Simulation summary

Within r2SCAN+rVV10, C4H4Li2O6 in Cc (at 300 K) is found to have a median speed (heat carriers along the worst direction) of 1.3 km/s.